Computed values

intermetallic Fe4Co3Ni [Pmmm] / EAM (force field) / G_VRH 61.35 GPa / modulus of elasticity (Hill average) 164.5 GPa / polycrystalline Poisson's ratio ν (Hill average) 0.341 / longitudinal sound velocity v_l (polycrystalline) 5.517 km/s / v_t (polycrystal) 2.711 km/s / Debye temperature from elastic constants 402.6 K
intermetallic Ni6CuAgIn4 [I4/mmm], keeping the Ni6CuAgAl4 lattice / r²SCAN / bulk elastic modulus 314 GPa
CoPt2Ni9 [P4/mmm], +1.6% uniaxial strain along [100] / TM / total magnetic moment per atom 0.71 μB/atom
InBPSb [P3m1] / SevenNet-0 (machine-learned potential) / bulk elastic modulus 61 GPa
intermetallic Ti2NbCo8Al [Fmmm], (001)-plane biaxial strain: +2% / PET-OMAD-S (machine-learned potential) / atomic volume 11.7 Å³ per atom
SrZn2InGe (strontium zinc indium germanide) [I4mm] / PET-OMAD-S (machine-learned potential) / G_VRH 24.56 GPa / modulus of elasticity (Hill average) 63.90 GPa / C11 88.41 GPa / C12 26.94 GPa / C13 39.52 GPa / C33 94.36 GPa
delafossite AgInO2 / r2SCAN+rVV10 / calculated E_g 0.67 eV [lab value: band gap = 1.9 eV (α, delafossite)]
HfNbCoGe2 (hafnium niobium cobalt germanide) [C2/m] / r²SCAN / atomic volume 15.6 Å³ per atom
intermetallic CoNi4Al5 [P3m1], (0001)-plane biaxial strain: -2.4% / PBEsol / ε_zz (z normal to the (0001) plane) 1.515 %
intermetallic NaCa2Ga4 [Immm], (100)-plane biaxial strain: -2.25% / optPBE-vdW / calculated E_g 0.00 eV
intermetallic PtInGa [P4/nmm] / PET-OMat-S (machine-learned potential) / bulk elastic modulus 88 GPa
VO2 (vanadium oxide) [Fm-3m] / r²SCAN / total magnetic moment per atom 0.33 μB/atom
intermetallic Mn2Cu3 [I4/mmm] / r²SCAN (remark: not the ground state) / total magnetic moment per atom 1.65 μB/atom
HgBe7S5Se3 [P3m1] / PBEsol / m_e* 0.73 m0
MgInCl5 (magnesium indium chloride) [Immm] / HSE06 / atomic volume 27.4 Å³ per atom
PtF4 (platinum fluoride) [I4_1md] / BEEF-vdW (remark: doubtful: the cell's symmetry or starting geometry may have kept it from a lower structure) / m_e* 4.23 m0
WTe2 (tungsten telluride) [P-6m2], (0001)-plane biaxial strain: -0.5% / r2SCAN+rVV10 / m_e* 0.46 m0
Sc3As2Se [P-3m1] / PBEsol / density of states within about 0.2 eV of the Fermi energy 0.285 states/eV per atom
C12H12N2Te2 [P-1], pressure: 6 GPa / rVV10 (remark: doubtful: the cell isn't fully relaxed; without LO-TO splitting) / highest phonon wavenumber at q = 0 (without LO–TO splitting) 3222 1/cm
Zn2Ge2PAs3 [Amm2] / HSE06 / calculated E_g 0.00 eV
V2Ru [P-3m1] / SevenNet-l3i5 (machine-learned potential) (remark: without LO-TO splitting) / highest phonon wavenumber at q = 0 (without LO–TO splitting) 202 1/cm
Pd5Cu2Sb (palladium copper antimonide) [I4/mmm] / PET-OMat-S (machine-learned potential) / C44 69.55 GPa / polycrystalline Poisson's ratio ν (Hill average) 0.363 / longitudinal sound velocity v_l (polycrystalline) 4.418 km/s / v_t (polycrystal) 2.048 km/s / Debye temperature from elastic constants 278.1 K
Hf2Zr2NbS10 (hafnium zirconium niobium sulfide) [P3m1], pressure: 2 GPa / HSE06+D3(BJ) / calculated E_g 0.00 eV
Fe2Pt2Ni3 [Cmmm], -0.5% uniaxial strain along [100] / BEEF-vdW / total magnetic moment per atom 1.14 μB/atom